According to one-shot HSE06 on r2SCAN+rVV10 orbitals and geometries, a free-standing (110) film of 5 cation layers cut from monoclinic (P21/c) ZrO2 (bare) (remark: not checked against measurements; the k-mesh can miss a band edge) has an electron affinity (EA) from the bulk conduction band minimum, higher-vacuum-level face of 1.59 eV and an Eea relative to the bulk conduction-band edge (face with the lower vacuum energy) of 1.55 eV. At the HSE06 on r2SCAN+rVV10 geometries level, a free-standing (001) slab of polar orthorhombic (Pca21) Hf₀.₅Zr₀.₅O₂ with 6 cation layers (alternating hafnium and zirconium planes, polar c axis, 2 NH₃ taken up for every 26 Å² of each face, faces designated by the polarization as cut) (remark: not checked against measurements; the lowest empty level may be a vacuum state; the film left that phase as it relaxed, and what it became depends on the search; sensitive to the arrangement of H; the k-mesh can miss a band edge) shows a P+ surface electron affinity of 0.54 eV, an electron affinity E_vac − EC on the side with negative bound polarization charge of 1.75 eV and a calculated energy gap (counting any surface states) of 3.9 eV. According to r2SCAN+rVV10, a free-standing (110) slab of polar orthorhombic (Pca21) HfO₂ with 12 cation layers (polar axis [001], no adsorbates) (remark: not checked against measurements; the k-mesh can miss a band edge) has an EA (bulk band edge, mean of both faces) of 1.25 eV.